At the DFT (r2SCAN) level, an In atom (bonded to 6 O; 3.40 Å from the defect) at an O vacancy holding one H (charge +1; as H on metal; the missing O was bonded to 2 Ga and 1 Zn; nearest metals Ga at 1.8 Å, Ga at 2.0 Å, Zn at 2.7 Å, Zn at 2.9 Å and Zn at 3.2 Å) in amorphous InGaZnO4 generated with a cooling rate of 3 K/ps (remark: such values missed their lab check, which had only other elements; a learned potential made the glass) shows a QCC C_Q for In-115 of -136 MHz and an electric field gradient asymmetry parameter of 0.72.